Simulation summary

Within r2SCAN meta-GGA, Hf2Sn2Te5S3 (space group P1) (remark: doubtful: it includes the strain energy of another functional's geometry) is found to have an energy of mixing ΔE_mix (reference states: HfSnS₄ and HfSnTe₄, both in space group C2/m) of 8.699 meV/atom.